Task: estimate the PBEsol result for the band of the symmetric N-C stretch of CH3 bonded to N (3 modes per cell) at the reacting site after the step Mg-O-H* + Hf(NMe2)4 → Mg-O-Hf(NMe2)3* + HNMe2 (earlier: MgCp2 binds at O-H and loses Cp as CpH, then H2O replaces the grafted group's Cp with OH, releasing CpH) on (101) surface of α-cristobalite SiO2 with 4.9 Q³ silanols/nm² (simulation cell of 1.6 nm²) (remark: the product may have lower forms).
Answer: mean length of the stretching bonds 1.453 Å